r2SCAN+rVV10 with HSE06 band edges predicts that the zirconium(0001)/ML tungsten disulfide junction (remark: the sheet didn't stay whole; this method failed a lab check: a barrier's change between two contacts, against spectra) has an electron Schottky barrier of 0.772 eV and a hole Schottky barrier of 1.29 eV.
r2SCAN+rVV10 predicts that indium(110) (I4/mmm) on top of cadmium metaarsenate (10-12) (P-31m) has a shortest nearest-neighbour distance across the interface of 2.18 Å and an interfacial dipole shift of -1.29 eV.
DFT-r2SCAN predicts that Hf6CN5 in C2/m has a volumetric mass density of 13.58 g/cc, an energy relative to competing phases of 11 meV/atom, a cohesive energy of 7.60 eV per atom and a DOS at EF of 0.25 per eV per atom.
In the lab, MoSi2 (I4/mmm) shows a bulk modulus of 193.5 GPa (tetragonal, sample density 6.041 g/cm3, about 97% dense). DFT-r2SCAN predicts that alpha-MoSi2 in I4/mmm has a bulk modulus K of 220 GPa.
r2SCAN+rVV10 predicts that Pb(001) on HfO2(101) (tetragonal zirconia structure) (remark: this method failed a lab check: a work of adhesion's change between two substrates) has an ideal work of separation (W_sep) of 0.420 J/m², a work of adhesion Wad (at most 2γ_metal) of 0.416 J/m² and a contact angle of 96.2 °.
r2SCAN+rVV10 with HSE06 band edges predicts that ScAlN2(010) (Pmc2_1) [wurtzite (10-10)] with a barium peroxide (001) (I4/mmm) overlayer has a valence band offset ΔEv (positive if lower in ScAlN2) of -1.08 eV and a conduction band offset ΔEc (positive if lower in ScAlN2) of -1.44 eV.
r2SCAN+rVV10 predicts that zirconium trisulfide/tungsten sulfoselenide bilayer has an interlayer binding energy per unit area of 17.5 meV/Å^2, a d_int of 3.34 Å and a dipole-induced potential step at the interface of 0.0154 eV.
DFT-r2SCAN predicts that the (100) surface of Mn3FeCo4 in P4/mmm has a γ_surf of 2.41 J/m².
r2SCAN+rVV10 predicts that niobium(110) (Im-3m) on top of zirconia(111) (Fm-3m) (remark: this method failed a lab check: work of separation) has a separation work of 2.07 J/m².
DFT-r2SCAN gives cubic scandium(III) nitride a net magnetic moment μ of 0.00 μB per atom.
r2SCAN+rVV10 with HSE06 band edges gives magnesium aluminate (111) (Fd-3m) with a ScAlN2(100) (Pmc2_1) [wurtzite (11-20)] overlayer a valence band offset ΔEv (positive if lower in MgAl2O4) of 4.21 eV and a conduction band offset ΔEc (positive if lower in MgAl2O4) of 1.15 eV.
r2SCAN+rVV10 with HSE06 band edges predicts that cadmium selenide (110) (F-43m) with a molybdenum diselenide (0001) (P6_3/mmc) overlayer, lattice match 2 has a valence band offset ΔEv (positive if lower in CdSe) of 0.680 eV and a conduction band offset ΔEc (positive if lower in CdSe) of 0.691 eV.